First-principles data

harmonic transition-state theory on r2SCAN+rVV10//rev-vdW-DF2 run on decomposition of surface-bound Pt(CH2CHCH2) to surface-bound Pt(CH2CCH2) and hydrogen adatom on Pt(111) (remark: the same calculation in rev-vdW-DF2 missed its lab check on barriers) finished: lg(k_fwd/s⁻¹) at 200 °C = 3.2, lg(k_fwd/s⁻¹) at 300 °C = 4.9, lg(k_fwd/s⁻¹) at 400 °C = 6.1, log10 of the reverse rate constant in s⁻¹ at 300 °C, per site at unit coverages = 5.1
harmonic transition-state theory on r2SCAN+rVV10//rev-vdW-DF2 run on the reaction CH3OH* → CH3* + OH* on Mo(110) precovered with 6.2 I per nm², 1.12 nm² cell (remark: the same calculation in rev-vdW-DF2 missed its lab check on clean surfaces' barriers; only an estimate, as no saddle converged) finished: lg(k_fwd/s⁻¹) at 200 °C = 3.7, lg(k_fwd/s⁻¹) at 300 °C = 5.5, lg(k_fwd/s⁻¹) at 400 °C = 6.8, log10 of the reverse rate constant in s⁻¹ at 300 °C, per site at unit coverages = -6.8, log₁₀ of the reaction probability per gas-surface collision at 300 °C, without blocking by the layer = -6.4
harmonic transition-state theory on r2SCAN+rVV10//rev-vdW-DF2 run on reaction Ru(Me-amd)2(CO)2* → Ru(CH3NC(CH3)NCH2)(Me-amd)(CO)2* + H* on Ru/Si-terminated CsCl-type RuSi(110), Me-amd: N,N'-dimethylacetamidinate (remark: the same calculation in rev-vdW-DF2 missed its lab check on barriers; the barrier may be too low, as DFT didn't follow the whole path) finished: lg(k_fwd/s⁻¹) at 200 °C = 2.5, lg(k_fwd/s⁻¹) at 300 °C = 4.1, lg(k_fwd/s⁻¹) at 400 °C = 5.2, log10 of the reverse rate constant in s⁻¹ at 300 °C, per site at unit coverages = -8.0, log10 of the reactive sticking coefficient at 300 °C = -5.3
harmonic transition-state theory on r2SCAN+rVV10//rev-vdW-DF2 run on reaction Rh(EtCp)(cod)* + O* → Rh(cyclo[CCH2CH2CHCHCH2CH2CH])(EtCp)* + OH* on Rh(211), cod: 1,5-cyclooctadiene (remark: the same calculation in rev-vdW-DF2 missed its lab check on barriers; an adsorbate's ring lies on the surface, and has nearly left its metal; the slab's lower magnetic state isn't used) finished: log10 of the forward rate constant in s⁻¹ at 200 °C, per site at unit coverages = 5.7, log10 of the forward rate constant in s⁻¹ at 300 °C, per site at unit coverages = 7.0, log10 of the forward rate constant in s⁻¹ at 400 °C, per site at unit coverages = 7.9, log10 of the reverse rate constant in s⁻¹ at 300 °C, per site at unit coverages = 1.7
harmonic transition-state theory on RPBE//rev-vdW-DF2 run on reaction Al(CH3CH(CH2)CH3)* → Al* + CH3CH(CH2)CH3* on Al/Cu-terminated θ-CuAl2(101) finished: lg(k_fwd/s⁻¹) at 200 °C = 2.2, lg(k_fwd/s⁻¹) at 300 °C = 4.0, lg(k_fwd/s⁻¹) at 400 °C = 5.2, log10 of the reverse rate constant in s⁻¹ at 300 °C, per site at unit coverages = 5.9
harmonic transition-state theory on r2SCAN+rVV10//rev-vdW-DF2 run on dissociation of adsorbed Si2Cl6 into adsorbed SiCl2SiCl3 and Cl on CO-precovered Co/Si-terminated CoSi(100) (3.4 CO/nm²), periodic surface cell of 1.17 square nanometres (remark: the same calculation in rev-vdW-DF2 missed its lab check on clean surfaces' barriers; the slab's lower magnetic state isn't used; may be too fast, as any rise to the separated fragments isn't counted) finished: lg(k_fwd/s⁻¹) at 200 °C = 11.5, lg(k_fwd/s⁻¹) at 300 °C = 11.6, lg(k_fwd/s⁻¹) at 400 °C = 11.8
harmonic transition-state theory on rev-vdW-DF2 run on reaction Al(N(CH3)2)2(acac)* → Al(N(CH3)2)2* + acac* on Al-terminated NiAl(100), acac: acetylacetonate (remark: this method missed its lab check on barriers; DFT didn't follow the whole path) finished: lg(k_fwd/s⁻¹) at 200 °C = 1.4, lg(k_fwd/s⁻¹) at 300 °C = 3.5, lg(k_fwd/s⁻¹) at 400 °C = 5.0, log10 of the reverse rate constant in s⁻¹ at 300 °C, per site at unit coverages = 2.9, log10 of the reactive sticking coefficient at 300 °C = 0.0
harmonic transition-state theory on RPBE//rev-vdW-DF2 run on reaction Ru(C2H5)Cp(CO)2* → Ru(C2H5)(CO)2* + (Cp)* on Ru(0001) precovered with 7.5 CO per nm², periodic surface cell of 1.59 square nanometres (remark: DFT didn't follow the whole path; may be too fast, as any rise to the separated fragments isn't counted; the reactant is unbound in this method, so this means little) finished: lg(k_fwd/s⁻¹) at 200 °C = -11.0, lg(k_fwd/s⁻¹) at 300 °C = -6.8, lg(k_fwd/s⁻¹) at 400 °C = -3.7
harmonic transition-state theory on RPBE//rev-vdW-DF2 run on dissociation of adsorbed Ni(CH2CHCH2)2 into adsorbed Ni(CH2CHCH2) and CH2CHCH2 on the Ni/Si-terminated NiSi(111) surface bearing 5.2 CH3 per nm², periodic surface cell of 1.16 square nanometres (remark: the saddle has no imaginary mode on a rigid slab; the surface itself rearranges; the layer rearranges into a higher form than its reference, and a lower one may exist; getting through the layer probably has a higher barrier; the saddle is mainly another motion than the bond's breaking; may be too fast, as any rise to the separated fragments isn't counted; the reactant is unbound in this method, so this means little) finished: lg(k_fwd/s⁻¹) at 200 °C = -12.9, lg(k_fwd/s⁻¹) at 300 °C = -9.1, lg(k_fwd/s⁻¹) at 400 °C = -6.4
harmonic transition-state theory on optB88-vdW//rev-vdW-DF2 run on the reaction Zr(cyclo[CCHCHCHCH])(CH3)2(Cp)* → Zr(CH3)2(Cp)* + cyclo[CCHCHCHCH]* on Si-terminated ZrSi2(021) (axes c < a < b) (remark: the same calculation in rev-vdW-DF2 missed its lab check on barriers; the path may rise further; only an estimate, as no saddle converged) finished: lg(k_fwd/s⁻¹) at 200 °C = -0.5, lg(k_fwd/s⁻¹) at 300 °C = 2.0, lg(k_fwd/s⁻¹) at 400 °C = 3.8, log10 of the reverse rate constant in s⁻¹ at 300 °C, per site at unit coverages = 0.3
harmonic transition-state theory on r2SCAN+rVV10//rev-vdW-DF2 run on reaction Ir(cod)(Cp)* + O* → Ir(cyclo[CCH2CH2CHCHCH2CH2CH])(Cp)* + OH* on Ir(211) precovered with 7.7 O per nm², 1.82 nm² cell, cod: 1,5-cyclooctadiene (remark: the same calculation in rev-vdW-DF2 missed its lab check on clean surfaces' barriers; may be too fast, as any rise to the separated fragments isn't counted) finished: log10 of the forward rate constant in s⁻¹ at 200 °C, per site at unit coverages = 4.0, log10 of the forward rate constant in s⁻¹ at 300 °C, per site at unit coverages = 5.7, log10 of the forward rate constant in s⁻¹ at 400 °C, per site at unit coverages = 6.8
harmonic transition-state theory on optB88-vdW//rev-vdW-DF2 run on reaction Co(EtCp)2* + O* → Co(EtCp)* + cyclo[C(CH2CH3)(O)CHCHCHCH]* on Co(0001) (remark: the same calculation in rev-vdW-DF2 missed its lab check on barriers; the program warned about an electronic state; the path may rise further; only an estimate, as no saddle converged) finished: log10 of the forward rate constant in s⁻¹ at 200 °C, per site at unit coverages = -6.3, log10 of the forward rate constant in s⁻¹ at 300 °C, per site at unit coverages = -3.1, log10 of the forward rate constant in s⁻¹ at 400 °C, per site at unit coverages = -0.8, log10 of the reverse rate constant in s⁻¹ at 300 °C, per site at unit coverages = -5.0